DFT results

The reaction SiH3Cl(g) → SiH2Cl* + H* (dissociative adsorption; SiH2Cl goes to the Sn atom and H to the Ge atom) at neighbouring atoms of two dimers in one row (bare Ge and bare Sn) on clean Ge(001)-2×1 (2.56 nm² cell) was studied in r2SCAN+rVV10, where its Si-Sn bond length of the newly formed bond in the product equals 2.57 Å and its H-Ge bond length of the newly formed bond in the product equals 1.54 Å.